{"formula": "α-cristobalite SiO2(101) with 4.9 Q³ silanols/nm²", "case": "O atom (bonded to C and Nb; one of 5 alike) of intact adsorbed Nb(OEt)5, coverage = 0.61/nm2", "xc": "HSE06 ΔSCF on r2SCAN+rVV10 geometries", "remark": "its lab check passed, but had no case like this", "BE(O 1s) relative to E_vac of the surface prior to adsorption (single-line experimental calibration) [eV]": 536.27, "E_B(O 1s) − E_B(substrate O 1s) [eV]": -1.69}
{"formula": "bare α-Al2O3(0001)", "case": "surface O atom (bonded to 2 Al, and to Mo of the adsorbate; 0.4 Å above the adsorbate-free surface's top heavy atom) beside reacted MoF6 (split into F4Mo (on Al and O) and 2 × F (on Al)), coverage 0.73 per nm²", "xc": "r2SCAN ΔSCF on r2SCAN+rVV10 geometries", "remark": "its lab check passed, but had no case like this; other products may be lower; less sure, as electrons probably drifted into a level that the hole pulls down", "BE(O 1s) relative to E_vac of the surface prior to adsorption (single-line experimental calibration) [eV]": 537.05, "E_B(O 1s) − E_B(substrate O 1s) [eV]": 1.71, "final-state contribution to the O 1s core-level shift relative to the substrate peak [eV]": -0.99}